Simulation summary

HgInI (F-43m) was studied in r2SCAN, where its mean electron mass equals 0.36 electron masses.
YGaF6 (Fm-3m) was studied in r2SCAN, where its lattice constant a equals 8.111 Å, its density equals 3.393 g/cm³ and its mean distance to the nearest neighbour equals 1.921 Å.